Task: estimate the MS-B86bl result for the (010) surface of Au4Al (Cmmm) (19.5 Å film).
Answer: DOS within ~0.2 eV of EF 0.304 states/eV per atom

Q: What does LDA give for the monoclinic Pb2Sn2SeTe3(010) surface (C2/m) (11.1-Å-thick slab)?
A: The ionization potential is 4.60 eV.

Task: estimate the optPBE-vdW result for the cubic ScTiCo2(110) surface (Fm-3m) (4.3-Å-thick slab).
Answer: DOS within ~0.2 eV of EF 1.018 states/eV per atom and maximum local spin moment 0.000 Bohr magnetons

Q: What does PBEsol give for neutral Na on the Sb site in rhombohedral NaBa3SbO6 (R-3c) (44 atoms per supercell)?
A: The total spin moment per cell is 4 Bohr magnetons and the maximum local spin moment is 0.491 Bohr magnetons.

Task: estimate the r2SCAN result for the rhombohedral YScCS(11-20) surface (R3m) (5.3-Å-thick slab).
Answer: average nearest-neighbor distance ⟨dNN⟩ 2.317 angstrom, separation of the film's two opposite outermost atomic planes 4.094 angstrom and minimum interatomic distance 2.156 angstrom

Task: estimate the LDA result for orthorhombic Fe3Al (Immm).
Answer: net magnetization 1.34 Bohr magnetons per atom
In the lab, Fe3Al (Fm-3m) shows a saturation moment per atom of 1.3 μB.

Q: What does vdW-DF-C09 give for the tetragonal RhCu4Al5(110) surface (P4/m) (4.6-Å-thick slab)?
A: The DOS within ~0.2 eV of EF is 0.466 states/eV per atom.

Task: estimate the AM05 result for a Mo-on-Ta substitution in tetragonal Na2LiTaS4 (P-42m) (sublattice concentration 1/4).
Answer: total spin moment per cell 1 Bohr magnetons and maximum local spin moment 0.633 Bohr magnetons

Q: What does PBEsol give for the tetragonal ZrAg2(100) surface (I4/mmm) (7.0-Å-thick slab)?
A: The surface energy is 1.84 J m-2.

Task: estimate the r2SCAN result for a neutral Cd vacancy (site 2 of 2) in orthorhombic Cd3ZnO4 (Cmmm) (32 atoms per supercell).
Answer: total spin moment per cell 1.94 Bohr magnetons and maximum local spin moment 0.187 Bohr magnetons

Q: What does PBEsol give for the hexagonal La6InSn2(10-10) surface (P-62m) (15.0-Å-thick slab)?
A: The surface energy is 0.99 J m-2.

Q: What does HSE06 give for a Mg-on-Sc substitution in rhombohedral Sc2Mn3Al (R-3m) (sublattice concentration 1/8) (remark: doubtful: the cell isn't fully relaxed)?
A: The substitution energy is 0.71 eV.

Task: estimate the PBEsol result for cubic Cr3Co (Pm-3n).
Answer: DOS within ~0.4 eV of EF 1.353 states/eV per atom, spin polarization near EF -2.09 % and maximum local spin moment 0.700 Bohr magnetons

Q: What does PBEsol give for a Fe-on-In substitution (site 1 of 2) in trigonal InBP2 (P3m1) (sublattice concentration 1/8) (remark: doubtful: the cell isn't fully relaxed)?
A: The DOS within ~0.4 eV of EF is 0.257 states/eV per atom.

Task: estimate the r2SCAN result for Si2CSn (Ama2).
Answer: DOS within ~0.4 eV of EF 0.299 states/eV per atom

Q: What does LDA give for hexagonal URhIn (P-62m)?
A: The DOS within ~0.2 eV of EF is 2.204 states/eV per atom, the spin polarization near EF is 61.10 % and the maximum local spin moment is 1.596 Bohr magnetons.

Task: estimate the r2SCAN result for a Cd-on-Zn substitution (next to 2 Cu, 4 Ir and 6 Zn) in tetragonal Ir2CuZn5 (I4/mmm) (sublattice concentration 1/20).
Answer: lattice constant a 5.366 angstrom, c lattice constant 7.493 angstrom, average nearest-neighbor distance at the 12-coordinate dopant site 2.725 angstrom and ΔV/V (per-atom volumes) 1.459 %

Q: What does r2SCAN give for a neutral H interstitial in monoclinic Ga2SSe2 (Cm) (30 atoms per supercell)?
A: The largest atomic shift in the host crystal is 0.114 angstrom.

Q: What does HSE06 give for neutral P on the Pd site (site 1 of 3) in triclinic MgPd3P (P-1) (pure-element reservoirs, 30-atom supercell) (remark: doubtful: it includes the strain energy of another functional's geometry)?
A: The formation energy is 1.74 eV.

Q: What does LDA give for the CrB-type ScSi(100) surface (Cmcm) (4.0-Å-thick slab)?
A: The work function is 4.06 eV.

Task: estimate the BLYP result for the tetragonal ScZrZn2(110) surface (P4/mmm) (6.9-Å-thick slab).
Answer: DOS within ~0.2 eV of EF 1.215 states/eV per atom

Q: What does r2SCAN+SOC give for a neutral In vacancy in HfPd6In (P4/mmm) (32-atom cell)?
A: The DOS within ~0.4 eV of EF is 0.609 states/eV per atom.

Q: What does r2SCAN give for tetragonal Ba4CuAgAu2O8 (I4/mmm)?
A: The ρ is 7.345 g/cm³, the average nearest-neighbor distance ⟨dNN⟩ is 2.155 angstrom, the lattice constant a is 5.548 angstrom, the c lattice constant is 18.26 angstrom, the average distance from Cu to its 4 nearest neighbors is 1.874 angstrom and the average distance from Ag to its 4 nearest neighbors is 2.049 angstrom.

Task: estimate the mBEEF result for an ultrathin sheet of monoclinic TaSe3 (P2_1/m) (number of layers: 1).
Answer: work function 5.38 eV